When an N vacancy with added 2 H near the interface of Si3N4 on the polar faces of GaN (1.5 Å into the amorphous Si3N4 from interface 1, the Ga face, (0001), of GaN against Si3N4) is calculated with r2SCAN (remark: one site in one model; the defect moves or rebonds away from this site; not checked against measurements), the binding energy (positive if bound) relative to 2 separate atoms of interstitial H 1.8 Å into the amorphous Si3N4 (Fermi level at mid-gap of GaN) is -2.09 eV and the binding energy (positive if bound) relative to 2 separate atoms of interstitial H 1.8 Å into the amorphous Si3N4 (Fermi level at the CBM of GaN) is -0.73 eV.